{"compound": "PtGeO₃", "space_group": "Cc", "system": "substitutional gallium impurity at the germanium site, with 25% gallium", "method": "PBEsol", "cell parameter a [Å]": 3.955, "b lattice parameter [Å]": 12.14, "lattice constant c [Å]": 5.183, "avg. dopant–NN distance (5 neighbors) [Å]": 2.011, "ΔV_atom/V_atom [%]": -0.611}
{"compound": "ordered Sn₀.₅Si₀.₅O₂(010) surface", "space_group": "Cmmm", "system": "film thickness 12.9 Å", "method": "LDA", "theoretical direct gap Eg,dir [eV]": 1.570}
{"compound": "BiSbSeTe₂", "system": "neutral antisite antimony on the bismuth sublattice in a sheet, 35-atom supercell, elemental reference states", "method": "SCAN", "remark": "doubtful: it includes the strain energy of another functional's geometry", "E_form [eV]": 0.17}
{"compound": "VTa₃Se₈", "space_group": "C2/m", "system": "sheet, 1-layer slab", "method": "LDA", "total magnetic moment per atom [μ_B/atom]": 0.05}